Computed values

According to rev-vdW-DF2, an adsorbed Ni atom on free-standing monolayer 2H-WSe₂ under 2% biaxial compressive strain has a favoured charge state q for E_F in the middle of the gap of 0.00 e.